HSE06 predicts that a Si dangling bond (backed by two O and one Si) with added H near the interface of SiO2 on Si(001) (model 2) (within non-crystalline SiO2, 0.9 Å from interface no. 1) (remark: one site in one model; the defect moves or rebonds away from this site; a lower structure may be missing; this method missed its lab check) has a binding energy (positive if bound) relative to interstitial H 7.0 Å into the Si (Fermi level at the VBM of Si) of 0.55 eV, a binding energy (positive if bound) relative to interstitial H 7.0 Å into the Si (Fermi level at mid-gap of Si) of 1.68 eV and a binding energy (positive if bound) relative to interstitial H 7.0 Å into the Si (Fermi level at the CBM of Si) of 2.08 eV.